Simulation summary

| compound | symmetry | case | theory | remark | result |
|---|---|---|---|---|---|
| ZrTe2 | P-3m1 | sheet, 3 layers | PBEsol | - | work function 4.96 eV |
| alpha-molybdenum trichloride | C2/m | sulfur incorporated on the chlorine sublattice (S_Cl) (site 1 of 2), 1 in every 24 substituted | rVV10 | - | net spin moment of the cell 1 μB; largest spin moment on one atom 1.253 μB |
| ZnSnN2 (zinc tin nitride) | R3m | neutral tin antisite on the zinc site (Sn_Zn), relative to the pure elements, supercell of 28 atoms | PET-OMat-S (machine-learned potential) | - | formation energy 0.79 eV |
| HfZrSe4 | P21/m | 2D form, number of layers: 2 | HSE06@PBE | doubtful: the step to a band edge, which was taken from another method's bands, may not hold here | computed band gap 1.14 eV |
| Hf2Ta2WC5 | Imm2 | - | PBEsol | - | mean distance from Hf to its 6 nearest neighbours 2.255 Å |
| TiGe2 (titanium digermanide) | - | film with its surfaces parallel to the (010) planes, thickness t ≈ 11 Å | PBEsol | - | lattice constant a 5.002 Å; lattice constant b 8.727 Å; mean distance to the nearest neighbour 2.594 Å; height between the outermost atoms 9.723 Å |
| PtCoGeSi | P4mm | - | PBEsol | - | lattice constant a 3.287 Å; lattice constant c 4.985 Å; density 10.94 g/cm³; mean distance to the nearest neighbour 2.372 Å; shortest distance between two atoms 2.324 Å |
| TaVO5 | P21/m | (010) surface, 5.6 Å film | PBE+U | - | electron affinity 4.40 eV |
| ZrPtSe2Te2 | Pm | - | PBE+D3(BJ) | - | mean spacing of the layers 5.873 Å |
| diamond cubic silicon | Fd-3m | (111) facet, H-terminated 9.5 Å slab | PBE | - | electron affinity 3.69 eV |
| Sr2PH | P3m1 | (11-20) facet, 6.6 Å thick film | HSE06 | - | ionization potential 3.48 eV |
| Ge2Sc2SeTe4 | Cm | zinc incorporated on the scandium sublattice (Zn_Sc) (next to 2 Se and 4 Te), 1 in every 8 substituted | PBEsol | - | substitution energy 2.92 eV |